{"formula": "CdZn2S3", "sg": "Imm2, no. 44", "case": "neutral Zn vacancy, calculated in a cell of 30 atoms", "xc": "r2SCAN+D3(BJ)-ATM", "remark": "doubtful: the moment doesn't fit the electron count, so bands are partly filled on this k-mesh", "total spin magnetic moment of the cell [μ_B]": 1.149, "largest atomic spin magnetic moment [μ_B]": 0.204}
{"formula": "BaRhSbO6", "sg": "P312, no. 149", "case": "substitutional S impurity at the O site, 5.56% S doping", "xc": "optB88-vdW", "total spin magnetic moment of the cell [μ_B]": 6, "largest atomic spin magnetic moment [μ_B]": 0.972}
{"formula": "Sr3Cu9Al2", "sg": "C2/m, no. 12", "case": "substitutional Fe impurity at the Cu site (4-fold site), 1 out of 18", "xc": "hybrid DFT (HSE06)", "remark": "doubtful", "total spin magnetic moment of the cell [μ_B]": 2.62}
{"formula": "Hf3SiO8", "sg": "P-43m, no. 215", "case": "substitutional Bi impurity at the Si site, 1 out of 4", "xc": "HLE17", "total spin magnetic moment of the cell [μ_B]": 0.998, "largest atomic spin magnetic moment [μ_B]": 0.196}